First-principles data

Within OFR2, monoclinic Mg4In4Sn [Cm, No. 8] (remark: doubtful: it includes the strain energy of another functional's geometry) is found to have a formation energy per atom of -0.07 eV per atom. Within RPA@PBEsol, cubic MnAg3 [Pm-3m, No. 221] (remark: not the ground state; doubtful: it includes the strain energy of another functional's geometry) is found to have a formation energy per atom of 0.07 eV per atom. Within HSE, hexagonal EuNi2Ga [P6_3/mmc, No. 194] is found to have a formation energy per atom of -0.37 eV per atom. IrCo2Cu2Al [Imm2] was studied in r²SCAN, where its formation energy per atom equals 0.01 eV per atom. Within LDA, tetragonal Ti2MnAu9 [P4/mmm, No. 123] (remark: doubtful: it includes the strain energy of another functional's geometry) is found to have a formation energy per atom of -0.05 eV per atom. Mn6BGe2 [P-62m] was studied in r²SCAN, where its formation energy per atom equals -0.23 eV per atom. monoclinic Hf2ReS5Te [Cm, No. 8] was studied in TM (remark: doubtful: it includes the strain energy of another functional's geometry), where its formation energy per atom equals -1.07 eV per atom. triclinic Ag4Tl4S6TeSe [P1, No. 1] was studied in optB88-vdW (remark: doubtful: it includes the strain energy of another functional's geometry), where its formation energy per atom equals -0.22 eV per atom. Within LDA, cubic Pb2SeTe [Fd-3m, No. 227] is found to have a formation energy per atom of -0.47 eV per atom. trigonal GaBN2 [P3m1, No. 156] was studied in PET-MAD-S 1.6 (machine-learned potential), where its formation energy per atom equals -0.59 eV per atom. Within r²SCAN, orthorhombic Cu3BrI2 [Imm2, No. 44] is found to have a formation energy per atom of -0.36 eV per atom. orthorhombic YVIr2Sb2 [Pmn2_1, No. 31] was studied in PET-MAD-S 1.6 (machine-learned potential), where its formation energy per atom equals -0.69 eV per atom. monoclinic KAlSeTe [P2_1, No. 4] was studied in PET-OMat-S (machine-learned potential), where its formation energy per atom equals -0.95 eV per atom. Within HSE, rhombohedral CdHfO3 [R3, No. 146] (R3 order with 88% unlike pairs) is found to have a formation energy per atom of -2.64 eV per atom. Within PET-MAD-S 1.6 (machine-learned potential), rhombohedral Zn7S5SeTe [R3m, No. 160] is found to have a formation energy per atom of -0.90 eV per atom. tetragonal Pd4NiAuIn6 [I4/mmm, No. 139] was studied in HSE, where its formation energy per atom equals -0.52 eV per atom.